{"formula": "TiWAl₆", "sg": "#12", "xc": "EAM (force field)", "remark": "doubtful: it relaxed to a cell whose proportions differ from the given one's by over 8%", "atomic volume [Å3/atom]": 16.8}
{"formula": "C40 CrSi2", "sg": "P6222", "case": "+0.75% biaxial strain in the (0001) plane", "xc": "LC-ωPBE", "calculated minimum direct band gap [eV]": 6.132, "experimental value": "unstrained CrSi2 (P6222): smallest direct gap 0.67 eV (optical absorption)"}
{"formula": "DyCu₂Ga₂", "sg": "#139", "case": "in the DyCu₂Si₂ lattice", "xc": "BEEF-vdW", "calculated energy gap [eV]": 0.00}
{"formula": "IrSeSO₈", "sg": "#8", "xc": "rev-vdW-DF2", "reflectance R at λ = 589 nm [%]": 15.05, "RI at 589 nm": 2.149, "extinction coefficient κ (λ = 589 nm)": 0.449, "RI at 193 nm": 1.870, "extinction coefficient κ (λ = 193 nm)": 0.953}
{"formula": "Sc₄AsS₄", "sg": "#87", "xc": "DFT (LDA)", "calculated energy gap [eV]": 0.00}
{"formula": "strontium orthoplumbate", "sg": "#139", "xc": "MACE-MPA-0+D3(BJ) (machine-learned potential)", "remark": "without LO-TO splitting", "highest Γ-point phonon frequency [1/cm]": 636}
{"formula": "C₁₄H₈Se₂", "sg": "#14", "xc": "r²SCAN+D3(BJ)", "CBM effective mass [m_0]": 2.16}
{"formula": "ordered GaP₀.₄As₀.₂Sb₀.₄", "sg": "#160", "xc": "PET-MAD-S 1.6 (machine-learned potential)", "compression modulus [GPa]": 61}